Formula; Space group; System; Theory; Remark; Result
LaSnSe; I4/mmm; (100) surface, 8.4 Å film; r2SCAN meta-GGA; -; vacuum work function 4.4 eV
In₃Hf₂Mg; #65; (100) facet, thickness t = 6.2 Å; DFT (PBEsol); -; E_surf 1.5 J/m2
Te₂O₃F₂; #2; nanosheet, 2-layer stack; rVV10; -; calculated minimum direct energy gap 3.243 eV
Ni₄HfP₂; #136; (001) facet, thickness t = 8.8 Å; r2SCAN+rVV10; -; E_surf 2.4 J/m2
TlLiNa₂Cl₆; #146; Pb_Na center (site 1 of 2), 1/6 substitution; MS-B86bl; -; "calculated width of the largest electronic gap close to EF 2.208 eV; calculated HOMO-LUMO gap 0.320 eV"
In₂Te; #63; -; DFT-LDA; -; N(E) within ~0.2 eV of EF 0.424 states/eV per atom
Bi₃SeS₃; #11; Te_Se center, 1/4 substitution; r2SCAN meta-GGA; -; "lattice constant a 9.109 Å; unit cell dimension b 3.954 Å; lattice parameter c 11.50 Å; average distance from the dopant site to its 6 nearest neighbors 3.185 Å; ΔV/V (per-atom volumes) 2.663 %"
Ni₃Se₄O₁₀Cl₂; #12; Fe_Ni center (site 1 of 2), with 16.7% iron; N12; not the ground state; "net magnetic moment of the simulation cell (spin only) 14 μ_B; largest atomic spin magnetic moment 3.564 μ_B"
La2Si2O7; C2/m; (110) surface, 5.7 Å film; HISS; -; calculated energy gap 5.7 eV
Al₃BAs₃P; #8; -; r2SCAN meta-GGA; -; "D_calc 3.640 g/cm³; mean NN distance 2.234 Å; lattice constant a 12.63 Å; unit cell dimension b 3.805 Å; lattice parameter c 6.686 Å; lattice angle β of the conventional cell 99.47 °"
Hg₇MgS₂Te₆; #6; -; PET-OMat-S (machine-learned potential); -; formation enthalpy -0.3 eV/atom
MoLa₂O₆; #14; neutral Laᵢ center, 36-atom supercell, referenced to the pure elements; TM; doubtful: it includes the strain energy of another functional's geometry; formation enthalpy -3.7 eV
Sn₂In₃PdCa₃; #189; (101̄0) facet, thickness t = 6.5 Å; BEEF-vdW; -; N(E) within ~0.2 eV of EF 0.912 states/eV per atom
SrSiV₂O₈; #147; (101̄0) facet, thickness t = 4.6 Å; HISS; -; CBM depth below vacuum 4.5 eV
La3Ti4O12; Amm2; neutral La vacancy (site 1 of 3), 38-atom cell; r2SCAN+D3(BJ); -; N(E) within ~0.4 eV of EF 0.389 states/eV per atom
In₄RhIr₃; #139; -; HSE06 hybrid DFT; doubtful: it includes the strain energy of another functional's geometry; formation enthalpy -0.3 eV/atom